Calculated properties

formula  case  theory  shortest interfacial C–Rh bond, adsorbate C to surface Rh [Å]  internal C-O bond length of the adsorbate [Å]
CO adsorbed on the Al(CH3)-precovered (4.0 nm⁻²), Al/Rh-terminated RhAl(110) surface  1.01 nm² cell  rev-vdW-DF2  1.86  1.16